We ran SevenNet-0 (machine-learned potential) on LaMn2AlGaB [P4mm] and found that its single-crystal elastic constant C44 is 49.53 GPa, its Poisson's ratio (Hill) is 0.300, its polycrystalline longitudinal elastic wave velocity vl is 5.614 km/s, its transverse sound velocity vt of the polycrystalline aggregate is 2.999 km/s and its elastic-constant Debye temperature TD is 396.7 K.

We ran SevenNet-0 (machine-learned potential) on Ba3CuN2O [P4/mmm] and found that its single-crystal elastic constant C44 is 14.74 GPa, its Poisson's ratio (Hill) is 0.327, its polycrystalline longitudinal elastic wave velocity vl is 3.901 km/s, its transverse sound velocity vt of the polycrystalline aggregate is 1.977 km/s and its elastic-constant Debye temperature TD is 234.4 K.